When TlBiO2 (P21/m) is calculated with r2SCAN+rVV10, the atomic volume is 21 A^3/atom.
We ran PET-MAD, by classical dynamics on monoclinic Cu2GeS4Zr (C2/m) (element: Cu, temperature: 600, vacancies: 0) and found that its activation energy for Cu diffusion in the perfect crystal from MD with a universal potential is 0.30 eV.
We ran r2SCAN+rVV10 on rhombohedral Al3Ba4H4Si3 (R3m) and found that its magnetic moment is 0.0 Bohr magnetons per atom.
When the (10-11) surface of Mg3Au (P63/mmc) is calculated with r2SCAN meta-GGA, the work function Φ is 3.4 eV.
We ran VASP (PBEsol) on WS2, doped with 10^19 cm⁻³ Nb, grown at 700 °C with anion share 0.1 (remark: in holes, at the solubility limit) and found that its log10 of the maximum achievable doping in cm⁻³ is 20.09.
We ran r2SCAN meta-GGA on orthorhombic FePW (Pnma) (remark: the magnetic order is undecided) and found that its largest atom-resolved magnetic moment is 0.17 μB, its μ_0M_s is 0.00 T, its abs(P(EF)) is 0.0 % and its energy change from FM to the most stable non-FM ordering is -1 meV per magnetic atom.
We ran r2SCAN meta-GGA on Ga in the Si(001) surface at a strain of +2% and H chemical potential Δμ = −0.4 eV and found that its surface free energy is 0.727 J m⁻², its clearing threshold in Δμ is -1.07 eV, its distance in μ from phase coexistence is 0.21 eV and its segregation energy (E_segr) is -0.427 eV.
When orthorhombic S3SnSr (Pnma) is calculated with r2SCAN+rVV10, the ΔHf is -1.3 eV/atom.
When 10^20.1 cm⁻³ Al-doped 4H-SiC from growth at 1400 °C and anion share 1 is calculated with VASP (PBEsol), the decimal logarithm of the hole number density per cubic centimetre is 19.57 and the thermodynamic supersaturation is 0.172 eV.
When orthorhombic AlFO(001) surface (Pmmn) is calculated with r2SCAN+D4, the ionization potential is 8.2 eV.
When rhombohedral Bi2CsPd3 (R-3m) is calculated with r2SCAN+rVV10, the ΔHf is -0.3 eV/atom.
When Cu-segregated Σ5(210) grain boundary in Al (two solute atoms) is calculated with DFT (PBE), the interfacial energy of the grain boundary is -0.007 J m⁻², the grain-boundary segregation energy E_seg is -0.619 eV per solute, the segregation energy of the most weakly bound segregant is -0.635 eV and the grain-boundary expansion eGB is 0.952 angstrom.
When monoclinic Ba2Br2CdO2 (C2/m) is calculated with r2SCAN+rVV10, the donor level depth EC − ED (hydrogenic model) is 90.69 meV, the effective donor Bohr radius aD is 8.8 angstrom and the static permittivity εs in the screened Coulomb potential of a point charge is 9.7.
We ran r2SCAN meta-GGA on cubic Cs2Ge2O3 (I213) and found that its magnetic moment is 0.0 Bohr magnetons per atom.
We ran r2SCAN meta-GGA on La2GdAcO6 (Pm) and found that its largest atom-resolved magnetic moment is 6.85 μB, its μ_0M_s is 0.00 T and its energy change from FM to the most stable non-FM ordering is -1 meV per magnetic atom.
When tetragonal SSiTi (P4/nmm) is calculated with r2SCAN, with faces that PET-OMat relaxed and DFT didn't, the E_f of a 5 nm particle (ML-relaxed slabs, no DFT relaxation) is -0.978 eV/atom.